First-principles data

DFT (r2SCAN) predicts that NaTlS2 [No. 194] has a volume per atom of 22.7 Å³/atom.
DFT (r2SCAN) predicts that CdSO4 [P3121] has a compression modulus of 41 GPa.
DFT (r2SCAN) predicts that EuNbO2N [No. 26] has an E_f of -2.56 eV/atom.
DFT (r2SCAN) predicts that LiBH4 [P42/nmc] has a mass per unit volume of 0.78 g/cm^3, an energy relative to the most stable decomposition products of 31 meV/atom and an E_coh of 3.19 eV/atom. As measured, LiBH4 (Pnma) has a density of 660 kg/m³, or 0.66 g/cm³ (298 K).